First-principles data

monoclinic HfO2 (P21/c), W on Hf's site next to interstitial O, charge -1, spin 1/2, about C1 symmetry, nucleus: W with 8 O at 1.96 to 2.33 Å, part of the defect and with the most spin | PBEsol on HSE06 geometries (remark: transition-metal guests' couplings missed their lab check; much of the isotropic part may be the PAW potential's error; the PAW potential made test molecules' isotropic parts too large; the orbital term is left out, and may be large; the isotropic part lacks core polarization) | ¹⁸³W Fermi contact coupling a_iso: -102 MHz
orthorhombic antipolar ZrO₂ (space group No. 61, Pbca) containing gallium on 6.25% of its cation sites and charge-balancing oxygen vacancies on 1.56% of its O sites, epitaxially strained to the (001) plane of the polar phase at 0% biaxial strain, in its own lowest-energy orientation, single Zr₃₀Ga₂O₆₃ SQS | r2SCAN meta-GGA (remark: not checked against measurements) | energy relative to the polar o-phase (Pca2_1) film: 10.6 meV per formula unit
alpha-Al₂O₃, point defect Moᵢ, net spin moment: 2 μB for charge +2, 1 μB for charge +1 | r2SCAN meta-GGA (remark: such values missed their lab check) | E(q = +2, R_eq of q = +1) − E(q = +2, R_eq of q = +2): 1.10 eV | Huang–Rhys factor on the q = +2 potential energy surface, starting from the q = +1 structure: 13 | accepting-mode phonon energy ħΩ for charge state +2, along the +2/+1 configuration coordinate: 79 meV | E(q = +1, R_eq of q = +2) − E(q = +1, R_eq of q = +1): 1.09 eV | Huang–Rhys factor on the q = +1 potential energy surface, starting from the q = +2 structure: 13 | accepting-mode phonon energy ħΩ for charge state +1, along the +2/+1 configuration coordinate: 78 meV
La₂Si₂O₇ (amorphous), one Ar atom | rev-vdW-DF2 on r²SCAN+rVV10 geometries (remark: not checked against measurements; a learned potential made the glass; in some cells one of the path's saddles is unconfirmed, so the barrier may be too low, or what the saddle joins is unconfirmed, or the top is approximate, as no saddle converged) | median permeation activation energy E_P (5 cells, maximum along the most favorable pathway through the glass, measured from the free gas): 2.77 eV | 5-cell median of the bottleneck energy on the easiest diffusion path through the glass, relative to the most stable site: 2.41 eV
NH₂ on clean monoclinic WO₃(001), 0.92 intact molecules per nm² | r²SCAN+rVV10 | adsorbate net charge from Bader analysis: 0.08 e | ΔE_vac on adsorption: -0.61 eV | modulus of the adsorbate's Hirshfeld-projected spin magnetic moment: 0.92 Bohr magnetons
amorphous In-Ga-Zn oxide (In:Ga:Zn = 3:1:1), In atom (bonded to 5 O and 1 H; to 6 O without the defect; 2.01 Å from the defect) at an O vacancy with one H 3.6 Å away (charge -1; as H on metal; the missing O was bonded to 2 In and 1 Zn; the metals nearest to the vacant site are In at 1.6 Å, In at 2.1 Å, In at 2.2 Å, Zn at 2.6 Å and Zn at 3.1 Å) | r2SCAN meta-GGA (remark: not checked against measurements; a learned potential made the glass; it may ionize in a larger cell; metals trap two of the electrons, and in HSE06 such forms are almost never as stable as charge +1; without the cell's charged background, about 0.2 eV higher per unit of positive charge; with the core hole its sign may differ) | initial-state In 1s core-level binding energy shift relative to the In average in the defect-free film: 0.29 eV | initial-state In 1s core-level binding energy shift relative to the same atom in the defect-free structure: 0.83 eV
OsAl (#221), point defect Mn_{Os}, chemical potentials bounded by the elemental phases or spontaneous vacancy formation, competing compounds not considered | RPBE on r²SCAN geometries (remark: not checked against measurements) | heat of solution of bulk manganese at the Os-rich limit: -0.06 eV | heat of solution of bulk manganese at the Al-rich limit: -0.79 eV
pristine RuAl(110), surface Al atom (bonded to 6 Ru and 3 Al, and to 2 C of the adsorbate; 0.2 Å below the adsorbate-free surface's top heavy atom) beside intact adsorbed RuCp2, coverage 1.00 × 10¹⁴ cm⁻² | PBEsol ΔSCF on r²SCAN+rVV10 geometries (remark: its lab check passed, but had no case like this; partly dissociated, with a bond stretched by over 18%; at best metastable, as a reacted form is lower) | Al 2p3/2 binding energy shift relative to the substrate peak: 0.36 eV
amorphous Si₃N₄ slab bearing 4.3 NH₂ and 4.3 NH per square nanometer of surface, band of the antisymmetric Si-N stretch of N bonded to three Si (mixed with the skeletal bend at Si bonded to four N and Si; one mode per cell) at the reacting site after the step N-H* + SiMe3(NMe2) → N-SiMe3* + HNMe2, slab model with a cell area of 1.2 nm² | rev-vdW-DF2 (remark: such values missed their lab check in r2SCAN+rVV10; one small patch, and a learned potential made the glass; the product may have lower forms) | harmonic frequency: 1055 cm-1
the reaction SiH2I2* → SiHI2* + H* on Co/Si-terminated CoSi(100) precovered with 1.9 (EtCp) per nm², 1.56 nm² cell | harmonic transition-state theory on RPBE//rev-vdW-DF2 (remark: it may split as it lands) | log10 k_f(200 °C) in s⁻¹: 11.7 | log10 k_f(300 °C) in s⁻¹: 12.0 | log10 k_f(400 °C) in s⁻¹: 12.2
wurtzite BeO (P63mc), F on O's site, net spin 0 μB at charge +1 and 1 μB at charge 0 | HISS (remark: one charge is never the lowest (negative U); the carrier changes its orbital on the way; from an extrapolated curve; such barriers missed their lab check, and real ones can be far lower) | classical barrier for electron capture at charge state +1 (configuration-coordinate diagram): 0.06 eV | ΔE_b for e⁻ capture (Marcus), initial charge state +1: 0.08 eV
wurtzite GaN (#186), (Al_{Ga} + Mn_{Ga}) complex, charge +1, spin 3/2, about C1 symmetry, nucleus: Ga with 4 N at 1.93 to 1.95 Å, 3.24 Å from the atom with the most spin | r²SCAN on HSE06 geometries | e²qQ/h for ⁶⁹Ga: 7.65 MHz | Voronoi spin population of the atom: 0.015 electrons
amorphous indium gallium zinc oxide with an atomic ratio of In:Ga:Zn = 5:1:3, O atom (bonded to 1 In and 3 Zn; 3.36 Å from the defect) at interstitial H (charge -1; as H on metal; nearest metals Zn at 1.7 Å, Zn at 1.9 Å, In at 2.3 Å, Ga at 2.4 Å and Zn at 3.1 Å) | LAK on r²SCAN geometries (remark: such values missed their lab check; a learned potential made the glass; usually not the lowest form at this charge) | ¹⁷O quadrupole coupling constant (C_Q): 3.57 MHz
bare Ru(0001) slab, Pt atom (bonded to 4 C, and to 3 Ru of the surface) of intact adsorbed Pt(MeCp)Me3, coverage 0.99 × 10¹⁴ cm⁻² | PBEsol ΔSCF on r²SCAN+rVV10 geometries (remark: not checked against measurements; partly dissociated, with a bond stretched by over 18%; at best metastable, as a reacted form is lower; less sure for a transition metal in a compound) | core-level Pt 4f7/2 binding-energy shift (relative to Pt bonded to 8 C in gaseous Pt(MeCp)Me3, after adding the adsorbate-free surface's work function): -1.42 eV
a-InGaO (In:Ga = 2:1), O atom (bonded to 1 In and 2 Ga; 3.04 Å from the defect) at an O vacancy holding one H (charge -1; as H on metal; the missing O was bonded to 1 In and 2 Ga; nearest metals Ga at 1.8 Å, Ga at 2.0 Å, In at 2.4 Å, Ga at 2.8 Å and In at 3.1 Å) | HSE06 on r²SCAN geometries (remark: such values missed their lab check; a learned potential made the glass; it may ionize in a larger cell; metals trap two of the electrons, and in HSE06 such forms are almost never as stable as charge +1) | ¹⁷O quadrupole coupling constant (C_Q): 5.37 MHz
α-cristobalite SiO2(101) with 4.9 single silanols per nm², band of the Si-O stretch of OH bonded to Si (the lower in wavenumber of 2 such; one mode per cell) at the reacting site after the step Zn-O-H* + HfCl4 → Zn-O-HfCl3* + HCl (earlier: ZnMe2 binds at O-H and loses Me as CH4, then H2O replaces the grafted group's Me with OH, releasing CH4), 1.6 nm² cell | DFT (PBEsol) (remark: the product may have lower forms) | mean length of the bonds involved in the stretch: 1.652 Å